sapphire (Al2O3), oxygen-site vacancy paired with calcium on the aluminum site, charge 0, spin 1/2, about C1 symmetry, nucleus: Al with 5 O at 1.80 to 1.97 Å, 2.91 Å from the atom with the most spin | HSE06 hybrid DFT (remark: the isotropic part lacks core polarization) | principal ²⁷Al hyperfine coupling of smallest magnitude 72.2 MHz | principal ²⁷Al hyperfine coupling of second-largest magnitude 72.3 MHz | largest-magnitude principal value of the ²⁷Al hyperfine tensor 104 MHz
wurtzite AlN, nitrogen self-interstitial paired with a nitrogen self-interstitial, charge -1, spin 1/2, about C1 symmetry, nucleus: Al with 4 N at 1.82 to 1.90 Å, 4.18 Å from the atom with the most spin | HSE06 hybrid DFT (remark: the isotropic part lacks core polarization) | principal ²⁷Al hyperfine coupling of smallest magnitude 4.97 MHz | principal ²⁷Al hyperfine coupling of second-largest magnitude 5.15 MHz | largest-magnitude principal value of the ²⁷Al hyperfine tensor 10.0 MHz